Simulation summary

| Compound | Symmetry | Theory | Remark | ΔH_mix relative to Cd3F2Br4 (I4/mmm) and Zn3F2Br4 (I4/mmm) [meV per atom] |
|---|---|---|---|---|
| Br4Cd2F2Zn | I4/mmm, No. 139 | HSE06 | doubtful: it includes the strain energy of another functional's geometry | 14.18 |